Calculated properties

Formula & Space group & Case & Theory & Remark & Result \\
\hline
NaCl-type sodium bromide & - & under +3.38% shear between [110] and [001] & PBEsol & - & lowest zone-centre optic mode frequency (negative when imaginary) 136.9 cm^-1 \\
ordered CaAuAs$_{0.5}$Sb$_{0.5}$ & P3m1 & - & PBEsol & - & lowest zone-centre optic mode frequency (negative when imaginary) 53.30 cm^-1 \\
In$_3$TiAl$_2$Sb$_6$ & Pmm2 & - & HSE06 & - & total magnetic moment per atom 0.08 Bohr magnetons per atom \\
bcc platinum & - & - & r2SCAN & - & mean density of states in a window of roughly ±0.2 eV centred on E$_F$ 0.912 states/eV per atom; average v$_F$ 7.255 10⁵ m/s; energy relative to the face-centred cubic (fcc) structure 103.8 meV atom⁻¹ \\
ordered Hg$_{0.25}$Zn$_{0.75}$Te & Cm & - & PBEsol & - & calculated band gap 0.58 eV \\
Mo2W2Se7S & Cm & -1.5% uniaxial strain along [001] & r2SCAN+D3(BJ) & without LO-TO splitting & highest-frequency Γ mode without LO–TO splitting 415 cm^-1 \\
Ca$_2$CdAsSb & Cmc2$_1$ & - & HISS+SOC & - & calculated direct band gap 1.447 eV \\
chalcopyrite AgTlSe2 & I-42d & -1.5% biaxial strain in the (100) plane & CAM-B3LYP & - & strain-induced change in total energy 1.927 meV atom⁻¹; average in-plane stress (σ$_{xx}$ + σ$_{yy}$)/2 (tensile > 0) -0.694 GPa \\